{"compound": "free-standing wurtzite (P6_3mc) ZnO(0001) slab with 7 cation layers", "system": "2×2 supercell, 2 OH⁻ added on the face P points toward and 2 H⁺ on the opposite face, 1 substitutional Be_Zn per 36 Å² in the outermost cation layer of the face P points toward", "method": "r2SCAN+rVV10", "remark": "not checked against measurements", "mean bond-vector displacement upon doping in cation plane 7, counted from the positive polarization face [Å]": 0.00}
{"compound": "free-standing wurtzite (P6_3mc) AlN(0001) slab with 7 cation layers", "system": "2×2 supercell, 3 OH⁻ added on the face P points toward and 3 H⁺ on the opposite face, 1 substitutional In_Al per 33 Å² in the outermost cation layer of the face P points toward", "method": "r2SCAN+rVV10", "remark": "not checked against measurements", "mean bond-vector displacement upon doping in cation plane 7, counted from the positive polarization face [Å]": 0.00}